Computed values

Ca4CoO6 [R-3c], (11-20) surface; r2SCAN (remark: on (11−20), C next to Ca, H to O); activation energy for CH4 dissociation from the gas phase (this run's DFT functional) 1.15 eV; ΔE‡(CH4* dissociation, this run's XC functional) 1.34 eV; E_TS for CH4 dissociation with this run's functional 1.15 eV